Computed values

According to dielectric-dependent PBE0, an amorphous Si0.6Ga0.4O1.8/Si gate stack (remark: a learned potential made the glass; this method failed its lab check) has a calculated insulator band gap of 7.314 eV.

According to dielectric-dependent PBE0, an amorphous Hf0.6Si0.4O1.71N0.19/4H-SiC gate stack (remark: a learned potential made the glass) has a calculated insulator band gap of 6.344 eV.

According to dielectric-dependent PBE0, an amorphous Ti0.9Dy0.1O1.95/GaN gate stack (remark: a learned potential made the glass; 4f levels left out) has a calculated insulator band gap of 4.556 eV.

At the dielectric-dependent PBE0 level, an amorphous AlO0.33N0.78/GaN gate stack (remark: a learned potential made the glass) shows a calculated insulator band gap of 4.363 eV.

According to dielectric-dependent PBE0, an amorphous Ga0.6Ti0.4O1.46N0.16/4H-SiC gate stack (remark: a learned potential made the glass) has a calculated insulator band gap of 4.847 eV.

According to dielectric-dependent PBE0, an amorphous Si0.9Y0.1O1.95/1L WS2 gate stack (remark: a learned potential made the glass; this method failed its lab check) has a calculated insulator band gap of 8.855 eV.

At the dielectric-dependent PBE0 level, an amorphous Al0.9Si0.1N1.03/4H-SiC gate stack (remark: a learned potential made the glass) shows a calculated insulator band gap of 3.735 eV.

At the dielectric-dependent PBE0 level, amorphous Ge0.8Sc0.2O1.9 on GaN (remark: a learned potential made the glass) shows a calculated insulator band gap of 6.281 eV.

According to dielectric-dependent PBE0, an amorphous SixTi1−xO2 (x = 0.7)/1L MoS2 gate stack (remark: a learned potential made the glass; this method failed its lab check) has a calculated insulator band gap of 7.212 eV.

At the dielectric-dependent PBE0 level, an amorphous Hf0.8Mg0.2O1.8/Si gate stack (remark: a learned potential made the glass; this method failed its lab check) shows a calculated insulator band gap of 6.188 eV.

At the dielectric-dependent PBE0 level, amorphous Hf0.6La0.4O1.1N0.47 on GaN (remark: a learned potential made the glass) shows a calculated insulator band gap of 4.051 eV.

According to dielectric-dependent PBE0, amorphous Hf0.9Zn0.1O1.38N0.35 on GaN (remark: a learned potential made the glass) has a calculated insulator band gap of 4.707 eV.